Calculated properties

With DFT-r2SCAN, we obtain for strontium and tantalum co-doped ZrO2, monoclinic P21/c polymorph, 6.25% and 12.5% of cation sites respectively (fully relaxed, single Zr26Ta4Sr2O64 SQS) (remark: not checked against measurements) a tr(ε∞)/3 of 4.87. Calculations on Pca2₁ HfO2 with Mg on 3.12% and Mo on 3.12% of the cation sites (fully relaxed, single Hf30MgMoO64 SQS) with DFT-r2SCAN (remark: not checked against measurements) yield a tr(ε∞)/3 of 4.81.